Calculated properties

compound & system & theory & remark & thermochemical threshold energy at 0 K [eV] \\
\hline
gas-phase dissociative electron attachment e⁻ + TiCl2(NMe2) → TiCl2 + NMe2⁻ & - & B2GP-PLYP-D3(BJ)//ωB97X-D3(BJ) & not checked against measurements & 3.07 \\
gas-phase electron-impact dissociative ionization SnClBr$_3$ + e⁻ → Br⁺ + SnClBr$_2$ + 2e⁻ & - & PBE0-D3(BJ)//ωB97X-D3(BJ) & not checked against measurements & 14.68 \\
electron-impact ion-pair formation from gas-phase IrOBr giving IrO⁺ and Br⁻ & - & PBE0-D3(BJ)//ωB97X-D3(BJ) & not checked against measurements & 9.44 \\
gas-phase dissociative electron attachment e⁻ + nPrCHO → nPr⁻ + HCO & parent molecule: butanal & PBE0-D3(BJ)//ωB97X-D3(BJ) & not checked against measurements & 3.66 \\
gas-phase electron-impact dissociative ionization ReO$_2$H + e⁻ → O⁺ + Re(O)H + 2e⁻ & - & r2SCAN-D4//ωB97X-D3(BJ) & not checked against measurements; a ground state's spin is unsure & 20.77 \\
TiH$_3$⁻ formation by electron attachment to gas-phase TiH$_4$ with loss of a neutral hydrogen atom & - & r2SCAN-D4//ωB97X-D3(BJ) & not checked against measurements & 1.29 \\
electron-impact ion-pair formation from gas-phase RuCl2(NH2) giving RuCl(NH2)⁺ and Cl⁻ & - & ωB97M-V//ωB97X-D3(BJ) & not checked against measurements & 8.01 \\
the gas-phase dissociative ionization e⁻ + Al(NH2)2 → Al(NH2) + NH2⁺ + 2 e⁻ & - & B2GP-PLYP-D3(BJ)//ωB97X-D3(BJ) & not checked against measurements & 13.74 \\
the gas-phase ion-pair formation e⁻ + Mo(NH2) → Mo⁺ + NH2⁻ + e⁻ & - & B2GP-PLYP-D3(BJ)//ωB97X-D3(BJ) & not checked against measurements; a structure keeps a stray imaginary mode & 9.10 \\
dissociative attachment process e + PBr$_2$ → Br⁻ + PBr in the gas phase & - & B2GP-PLYP-D3(BJ)//ωB97X-D3(BJ) & not checked against measurements & -0.61 \\
gas-phase dissociative ionization e⁻ + SbH2(iPr) → SbH2⁺ + iPr + 2 e⁻ & - & r2SCAN-D4//ωB97X-D3(BJ) & not checked against measurements & 10.74 \\
gas-phase electron-impact dissociative ionization BO(OH) + e⁻ → O⁺ + B(OH) + 2e⁻ & - & ωB97M-V//ωB97X-D3(BJ) & not checked against measurements & 21.42 \\
the gas-phase dissociative ionization e⁻ + iPr-fmd → (CH3)2CHNCHN⁺ (rearranged) + iPr + 2 e⁻ & parent molecule: the neutral radical of the N,N'-diisopropylformamidinato ligand & r2SCAN-D4//ωB97X-D3(BJ) & not checked against measurements & 9.38 \\
the gas-phase dissociative ionization e⁻ + SiPh(OMe) → Si(OMe)⁺ + Ph + 2 e⁻ & - & ωB97M-V//ωB97X-D3(BJ) & not checked against measurements & 9.78 \\
HfH$_2$⁻ formation by electron attachment to gas-phase Hf(O)H$_2$ with loss of a neutral oxygen atom & - & B2GP-PLYP-D3(BJ)//ωB97X-D3(BJ) & not checked against measurements; spin-contaminated & 7.54 \\
the gas-phase dissociative electron attachment e⁻ + Ir(CO)(NH3) → Ir(CO)⁻ + NH3 & - & PBE0-D3(BJ)//ωB97X-D3(BJ) & not checked against measurements; includes a large, rough spin-orbit shift & 0.61 \\
the gas-phase dissociative electron attachment e⁻ + TaF5(NMe3) → TaF4(NMe3) + F⁻ & - & PBE0-D3(BJ)//ωB97X-D3(BJ) & not checked against measurements & 2.88 \\
gas-phase dissociative ionization e⁻ + AlMe(OMe)2 → Al(OMe)2 + CH3⁺ + 2 e⁻ & - & ωB97M-V//ωB97X-D3(BJ) & not checked against measurements & 13.46 \\
gas-phase electron-impact dissociative ionization SnH$_2$Br + e⁻ → SnH$_2$⁺ (weakly bound complex) + Br + 2e⁻ & - & CCSD(T)//ωB97X-D3(BJ) & not checked against measurements & 9.99 \\
electron-impact ion-pair formation from gas-phase Ti(OH)$_4$ yielding Ti(OH)$_3$⁺ and OH⁻ & - & B2GP-PLYP-D3(BJ)//ωB97X-D3(BJ) & not checked against measurements & 10.07 \\
gas-phase dissociative ionization e⁻ + Sc(OMe)2 → Sc(OMe)⁺ + OCH3 + 2 e⁻ & - & B2GP-PLYP-D3(BJ)//ωB97X-D3(BJ) & not checked against measurements & 10.97 \\
the gas-phase ion-pair formation e⁻ + IrOF3 → IrOF2⁺ + F⁻ + e⁻ & - & B2GP-PLYP-D3(BJ)//ωB97X-D3(BJ) & not checked against measurements & 9.91 \\
gas-phase electron-impact dissociative ionization ZnFCl + e⁻ → F⁺ + ZnCl + 2e⁻ & - & r2SCAN-D4//ωB97X-D3(BJ) & not checked against measurements & 22.64 \\
gas-phase dissociative electron attachment e⁻ + BH2(NMe2) → BH2⁻ + NMe2 & - & CCSD(T)//ωB97X-D3(BJ) & not checked against measurements; a ground state's spin is unsure & 5.42 \\
gas-phase negative-ion formation process RuF + e⁻ → F⁻ + Ru & - & ωB97M-V//ωB97X-D3(BJ) & not checked against measurements; includes a large, rough spin-orbit shift; an atom's spin-orbit lowering may be too small & 1.22 \\
dissociative attachment process e + FeH$_2$(CO)$_4$ → H⁻ + FeH(CO)$_4$ in the gas phase & - & PBE0-D3(BJ)//ωB97X-D3(BJ) & not checked against measurements & 2.03 \\
gas-phase ion-pair formation e⁻ + nPrNH2 → CH3CH2CH2NH⁺ (rearranged) + H⁻ + e⁻ & parent molecule: propylamine & r2SCAN-D4//ωB97X-D3(BJ) & not checked against measurements & 8.62 \\
gas-phase electron-impact dissociative ionization SeOCl$_2$ + e⁻ → O⁺ + SeCl$_2$ + 2e⁻ & - & ωB97M-V//ωB97X-D3(BJ) & not checked against measurements & 17.32 \\
the gas-phase dissociative electron attachment e⁻ + SiH2MeCl → SiH2Cl + CH3⁻ & - & CCSD(T)//ωB97X-D3(BJ) & not checked against measurements & 3.82 \\
gas-phase ion-pair formation e⁻ + SbCl2(NHMe) → SbCl(NHMe)⁺ + Cl⁻ + e⁻ & - & PBE0-D3(BJ)//ωB97X-D3(BJ) & not checked against measurements & 6.99 \\
gas-phase dissociative electron attachment e⁻ + AlH(NEtMe) → AlH + NEtMe⁻ & - & PBE0-D3(BJ)//ωB97X-D3(BJ) & not checked against measurements & 2.00 \\
gas-phase DI channel e⁻ + As(O)H → 2e⁻ + AsH⁺ + O & - & B2GP-PLYP-D3(BJ)//ωB97X-D3(BJ) & not checked against measurements & 14.09 \\